Simulation summary

When fluorite-type cobalt disilicide is calculated with r2SCAN with spin–orbit coupling (remark: not checked against measurements), the ρ₀λ figure of merit in the constant-mean-free-path approximation is 9.35 ×10⁻¹⁶ Ω m².
When a vacancy of N next to a vacancy of Si in Si2N2O (Cmc21) (charge 0, spin 1/2, about C1 symmetry, nucleus: Si with 1 O at 1.63 Å and 3 N at 1.72 to 1.73 Å, 3.71 Å from the atom with the most spin) is calculated with HSE06 (remark: the isotropic part lacks core polarization), the ²⁹Si isotropic hf coupling (A<sub>xx</sub> + A<sub>yy</sub> + A<sub>zz</sub>)/3 is 1.46 MHz and the ²⁹Si anisotropic hyperfine parameter b (with A∥ = a + 2b) is -0.26 MHz.
When a freestanding (0001)-oriented film of wurtzite AlN (P63mc, 2 cation layers thick) (2×2 cell, with 3 × (OH⁻ added on the positive face and H⁺ added on the negative face) per 33 Å² cell, faces named by its polarization as cut) is calculated with PBEsol on r2SCAN+rVV10 geometries (remark: not checked against measurements; the film left that phase as it relaxed, and what it became depends on the search; the phase may yet survive in DFT; rough, as the bare film leaves this phase), the H<sub>2</sub>O adsorption energy per pair of charges placed on the faces, relative to the clean slab (negative if exothermic) is -2.249 eV.
When the gas-phase reaction ZnI2 → ZnI + I is calculated with PBE0-D3(BJ), the enthalpy of bond dissociation at 298 K is 303.1 kJ/mol and the ΔrS(298 K, 1 bar) is 136 J/(mol K).
We ran PBEsol on wurtzite GaN with Li on 12.5% of the cation sites and P on 12.5% of the cation sites (stress-free, one quasi-random Ga36Li6P6N48 cell) (remark: the same calculation in r2SCAN+rVV10 missed its lab check) and found that its basal-plane high-frequency permittivity ε<sub>∞</sub>,11, 3 ∥ c is 5.77 and its optical dielectric constant along the c-axis is 5.97.
We ran r2SCAN on r2SCAN+rVV10 geometries on a Si atom (in Cl3Si; bonded to 3 Cl, and to O of the surface) of reacted SiCl4 (split into Cl3Si (on O and Zr) and Cl (on Zr)) on bare monoclinic ZrO2(-111) (coverage 0.75 per nm²) (remark: other products may be lower) and found that its ground-state q<sub>Bader</sub>(Si) is 2.98 e, its net Bader charge of the core-ionized silicon atom, core-hole charge included is 2.63 e and its screening electrons gained by the adsorbate with the core hole (Bader count, which overstates charge transfer) is 0.32.
When a Zn atom (bonded to 4 O; 2.76 Å from the defect) at an O vacancy (charge +2; the missing O was bonded to 1 In, 1 Ga and 2 Zn; nearest metals Zn at 1.9 Å, In at 2.4 Å, Zn at 2.8 Å, Ga at 2.8 Å and Ga at 3.6 Å) in amorphous In-Ga-Zn oxide (In:Ga:Zn = 2:1:1) is calculated with LAK on r2SCAN geometries (remark: such values missed their lab check; a learned potential made the glass; includes a lasting rearrangement of the glass), the ⁶⁷Zn quadrupolar coupling constant C_Q is 27.1 MHz.
We ran LAK on r2SCAN geometries on a Zn atom (neighbours O at 1.93, 1.96, 1.97 and 2.09 Å; nearest metal In at 3.00 Å; 2.29 Å from the defect) at interstitial H (charge +1; as a hydroxyl; nearest metals Zn at 2.3 Å, Ga at 2.4 Å, Zn at 2.8 Å, Zn at 2.9 Å and Zn at 3.1 Å) in amorphous InGaZnO4 of low density (5.53 g/cm³) (remark: such values missed their lab check; a learned potential made the glass) and found that its ⁶⁷Zn quadrupolar coupling constant C_Q is 25.6 MHz and its EFG tensor asymmetry is 0.73.
When loss of one H atom from adsorbed Mo(OH) to the surface, forming MoO* and H*, on Si-terminated Mo<sub>3</sub>Si(110) is calculated with rev-vdW-DF2 (remark: this method missed its lab check; the barrier may be too low, as DFT didn't follow the whole path), the forward activation barrier from the adsorbed reactant is 1.39 eV.
We ran HSE06 on r2SCAN+rVV10 geometries on a substrate-free Hf<sub>0.5</sub>Zr<sub>0.5</sub>O<sub>2</sub> film 5 cation layers thick, cut parallel to the (001) plane of the monoclinic P21/c crystal (layered order with Hf and Zr each on every other plane, no surface passivation) (remark: this method missed its lab check; the k-mesh can miss a band edge) and found that its ionization energy from the bulk VBM at the surface with the higher vacuum level is 8.43 eV and its IP (bulk VBM, lower-vacuum-level side) is 8.38 eV.
We ran transition-state theory on CCSD(T)//PBE0-D3(BJ) with Lindemann falloff on the gas-phase reaction Pt(CH3)3Cp → Pt(CH3)2 + cyclo[CH(CH3)CHCHCHCH] (remark: the same calculation in ωB97M-V missed its lab check on main-group rates) and found that its common logarithm of the gas-phase rate coefficient in s⁻¹ at 300 °C, N<sub>2</sub> pressure 100 Pa is -5.2.
We ran LDA on SrTiO<sub>3</sub> perovskite with 1 Zn on Ti sites and 1 oxygen vacancy per 4 f.u. (lowest-energy config. found, stress = 0, SG Cm, pseudocubic a ≤ b ≤ c) (remark: not checked against measurements) and found that its lattice parameter a is 3.850 Å, its length of lattice vector b is 3.881 Å, its c is 3.894 Å, its V<sub>cell</sub>/Z is 58.18 Å³, its ⟨B–X–B⟩ angle (B = octahedral cation, X = bridging anion) is 166.7 ° and its maximum angular distortion of the unit cell from 90° is 0.6 °.
When Cl on C's site next to a vacancy of Si in 4H-SiC (P63mc) (4H polytype, charge 0, spin 1/2, on the hexagonal site of C and the quasi-cubic site of Si, about C1 symmetry, nucleus: Si with 4 C at 1.84 to 1.90 Å, 1.84 Å from the atom with the most spin, the lower in isotropic coupling's size of 2 such) is calculated with DD-PBE0 on HSE06 geometries (remark: the isotropic part lacks core polarization), the ²⁹Si isotropic hf coupling (A<sub>xx</sub> + A<sub>yy</sub> + A<sub>zz</sub>)/3 is 24.7 MHz and the ²⁹Si anisotropic hyperfine parameter b (with A∥ = a + 2b) is -1.11 MHz.
We ran DD-RSH-CAM on indium-site manganese (Mn<sub>In</sub>) in bixbyite diindium trioxide (Ia-3, #206) (24d site, 6-fold O coordination, mean distance 2.19 Å) (remark: a lower state may be missing; less sure for a partly filled d or f shell; the host's gap may be too wide; this method missed its lab check) and found that its trap level E<sub>t</sub> − E<sub>v</sub> (+/0) is 1.45 eV and its trap depth E<sub>c</sub> − E<sub>t</sub> (+/0) is 2.23 eV.
When an In atom (neighbours O at 2.06, 2.09, 2.15, 2.15 and 2.30 Å; nearest metal In at 3.38 Å; 4.75 Å from the defect) at an O vacancy (charge +1; the missing O was bonded to 3 In; nearest metals In at 1.5 Å, In at 1.9 Å, In at 3.4 Å, Zn at 3.5 Å and In at 3.5 Å) in amorphous In-Zn mixed oxide with a molar In-to-Zn ratio of 2:1 is calculated with LAK on r2SCAN geometries (remark: a learned potential made the glass; it may ionize in a larger cell; this form is never the stable one in HSE06), the s-projected atomic spin population (PAW sphere) is 0.005 electrons, the p contribution to the atom's net spin in its projector augmented-wave (PAW) sphere is 0.002 electrons and the spin-up minus spin-down d occupation in the atom's PAW sphere is 0.001 electrons.
We ran LAK on r2SCAN geometries on an In atom (bonded to 6 O; 3.06 Å from the defect) at interstitial H (charge -1; as H on metal; nearest metals Ga at 1.7 Å, In at 2.3 Å, Ga at 2.5 Å, In at 2.8 Å and In at 3.1 Å) in amorphous In-Ga mixed oxide with a molar In-to-Ga ratio of 1:5 (remark: such values missed their lab check, which had only other elements; a learned potential made the glass; usually not the lowest form at this charge) and found that its ¹¹⁵In quadrupolar coupling constant C_Q is -156 MHz.
When F-43m InAs containing 2.8×10²⁰ cm⁻³ of Se_As defects (1.56% of As sites) (ordered neutral dopants, r2SCAN+rVV10 lattice parameters of the pristine host, spin-orbit coupling neglected) is calculated with LAK on r2SCAN geometries (remark: not checked against measurements), the ε<sub>F</sub> − ε<sub>c</sub> for rigid undoped-host bands at matched electron concentration is 1.073 eV and the density of states at E<sub>F</sub> with the host bands unperturbed and E<sub>F</sub> shifted to give the same electron concentration is 1.8e+21 per eV per cm³.
We ran optB88-vdW//rev-vdW-DF2 on MoF<sub>4</sub> on the (110) surface of molybdenum (remark: the same calculation in rev-vdW-DF2 missed its lab check on binding energies) and found that its Gibbs adsorption energy within the harmonic approximation at 200 °C and 10 Pa is -2.82 eV, its Gibbs adsorption energy within the harmonic approximation at 300 °C and 10 Pa is -2.51 eV and its Gibbs adsorption energy within the harmonic approximation at 400 °C and 10 Pa is -2.21 eV.
When a neutral titanium vacancy defect (Vac<sub>Ti</sub>) in TiN (titanium(III) nitride) (Fm-3m, #225) (Ti chemical potential set to that of the pure element) is calculated with r2SCAN+rVV10 on rescaled r2SCAN geometries (remark: not checked against measurements), the ΔE<sub>f</sub> is 3.24 eV.
When tetrakis(dimethylamido)hafnium adsorbed on a full inhibitor layer of aniline (bound by aniline + OH* → C6H6N* + H2O; 3.9 per nm²), less one molecule per cell, on OH-terminated amorphous Ta<sub>2</sub>O<sub>5</sub> (4.7 OH nm⁻²) (A = 1.27 nm² per cell) is calculated with HSE06-D3(BJ)//r2SCAN+rVV10 (remark: not checked against measurements; one patch of a glass that a learned potential made; the slab has a lower form), the molecular ΔE<sub>ads</sub> (negative for binding) is -0.82 eV.
We ran r2SCAN on HSE06 geometries on a defect pair of interstitial hydrogen and interstitial fluorine (H<sub>i</sub>–F<sub>i</sub>) in wurtzite gallium mononitride (P6<sub>3</sub>mc, #186) (charge +1, spin 1/2, about C1 symmetry, nucleus: Ga with 4 N at 1.92 to 1.95 Å, 4.38 Å from the atom with the most spin) (remark: a lower, rearranged state exists; the isotropic part lacks core polarization; in a test radical the isotropic part was over 25% off the all-electron value) and found that its ⁶⁹Ga isotropic hyperfine coupling is 7.91 MHz and its b(⁶⁹Ga) (axial hf term, A∥ = a + 2b) is 2.52 MHz.
We ran r2SCAN ΔSCF on r2SCAN+rVV10 geometries on an O atom (bonded to H and C; donating an H bond to O) of intact adsorbed HCOOH on Ru(0001)-p(2×2)-O (θ = 1/4, hcp sites) (surface concentration Γ = 0.99 nm⁻²) and found that its Fermi-referenced O 1s XPS binding energy calibrated to a single measured peak is 533.28 eV.
When hafnium-site phosphorus (P<sub>Hf</sub>) in monoclinic hafnium(IV) oxide (overall spin moment 0 μB when the defect charge is +1, 1 μB when it is 0, metastable arrangement when it is +1) is calculated with DD-r2SCAN (remark: one charge is never the lowest (negative U); such values missed their lab check), the optical ionization energy (vertical) for electron detrapping from charge 0 is 5.86 eV.
We ran r²SCAN on an O atom (bonded to 2 Ga and 1 Zn; 3.06 Å from the defect) at interstitial H (charge -1; as a hydroxyl; nearest metals Zn at 2.6 Å, Zn at 2.6 Å, Zn at 2.6 Å, Zn at 2.7 Å and Zn at 2.7 Å) in amorphous Ga-Zn mixed oxide with a molar Ga-to-Zn ratio of 2:1 (remark: not checked against measurements; a learned potential made the glass; metals trap two of the electrons, and in HSE06 such forms are almost never as stable as charge +1; includes a lasting rearrangement of the glass; without the cell's charged background, about 0.2 eV higher per unit of positive charge; with the core hole its sign may differ) and found that its initial-state ΔBE(O 1s) vs. the O mean in the defect-free film is -0.48 eV and its ΔE<sub>B</sub>(O 1s, initial state) with respect to the same site in the defect-free cell is 0.00 eV.